Calculations on one F atom captured by the Al monovacancy in PtAl$_{2}$ (space group Fm$\bar{3}$m, cubic) with DFT-r2SCAN (remark: not checked against measurements; a lower, broken-up form of the interstitial isn't counted) yield a log10 of the vacancy concentration per host atom required to trap 50% of the F at 100 °C of -13.5, a log10 of the vacancy concentration per host atom required to trap 50% of the F at 400 °C of -7.7 and a log10 of the vacancy concentration per host atom required to trap 50% of the F at 800 °C of -4.9.
Calculations on F trapped at a vacancy of N in TiN (space group Fm-3m) with DFT-r2SCAN (remark: not checked against measurements) yield a log10 of the vacancy concentration per host atom required to trap 50% of the F at 100 °C of -77.8, a log10 of the vacancy concentration per host atom required to trap 50% of the F at 400 °C of -43.6 and a log10 of the vacancy concentration per host atom required to trap 50% of the F at 800 °C of -27.7.